Task: estimate the r2SCAN+rVV10 with HSE06 band edges result for Pnnm CaCl2(100) on Cm B4C(010).
Answer: valence-band offset (CaCl2 minus B4C) -2.20 eV and conduction-band offset (CaCl2 minus B4C) 1.06 eV

Task: estimate the r2SCAN+rVV10 with HSE06 band edges result for F-43m GaP(110) on P-4m2 Ga2AsP(100) [zincblende (110)].
Answer: valence-band offset (GaP minus Ga2AsP) -0.371 eV and conduction-band offset (GaP minus Ga2AsP) 0.0815 eV

Q: What does r2SCAN+rVV10 with HSE06 band edges give for cubic InAs(110)/orthorhombic LaYO3(001)?
A: The valence-band offset (InAs minus LaYO3) is 2.13 eV and the conduction-band offset (InAs minus LaYO3) is -3.94 eV.

Task: estimate the r2SCAN+rVV10 with HSE06 band edges result for monoclinic HfO2(10-1)/X1-La2SiO5(100), coincidence cell 2.
Answer: valence-band offset (HfO2 minus La2SiO5) -0.0344 eV and conduction-band offset (HfO2 minus La2SiO5) -0.611 eV

Q: What does r2SCAN+rVV10 with HSE06 band edges give for cubic BaSnO3(100)/zinc-blende ZnTe(110)?
A: The valence-band offset (BaSnO3 minus ZnTe) is -2.52 eV and the conduction-band offset (BaSnO3 minus ZnTe) is -1.97 eV.

Task: estimate the r2SCAN+rVV10 with HSE06 band edges result for tetragonal Ca2ZnN2(001)/rhombohedral CaCN2(01-12).
Answer: valence-band offset (Ca2ZnN2 minus CaCN2) 1.76 eV and conduction-band offset (Ca2ZnN2 minus CaCN2) -1.49 eV

Task: estimate the r2SCAN+rVV10 with HSE06 band edges result for rock-salt NaI(100)/hexagonal GaN(10-10).
Answer: valence-band offset (NaI minus GaN) -0.0581 eV and conduction-band offset (NaI minus GaN) 1.21 eV

Q: What does r2SCAN+rVV10 with HSE06 band edges give for tetragonal AlGaAs2(112) [zincblende (110)]/cubic MgAl2O4(110)?
A: The valence-band offset (AlGaAs2 minus MgAl2O4) is 3.90 eV and the conduction-band offset (AlGaAs2 minus MgAl2O4) is -1.62 eV.

Q: What does r2SCAN+rVV10 with HSE06 band edges give for rock-salt NaH(100)/tetragonal Sr4As2O(001)?
A: The valence-band offset (NaH minus Sr4As2O) is -1.54 eV and the conduction-band offset (NaH minus Sr4As2O) is 1.61 eV.

Task: estimate the r2SCAN+rVV10 with HSE06 band edges result for cubic ZnGa2O4(110)/cubic MgAl2O4(110).
Answer: valence-band offset (ZnGa2O4 minus MgAl2O4) 0.261 eV and conduction-band offset (ZnGa2O4 minus MgAl2O4) -2.59 eV

Q: What does r2SCAN+rVV10 with HSE06 band edges give for R-3c LaAlO3(0001) on R-3m LiRhO2(0001)?
A: The valence-band offset (LaAlO3 minus LiRhO2) is -1.73 eV and the conduction-band offset (LaAlO3 minus LiRhO2) is 0.130 eV.

Q: What does r2SCAN+rVV10 with HSE06 band edges give for zinc-blende AlSb(110)/orthorhombic CsS(101)?
A: The valence-band offset (AlSb minus CsS) is 0.668 eV and the conduction-band offset (AlSb minus CsS) is -0.481 eV.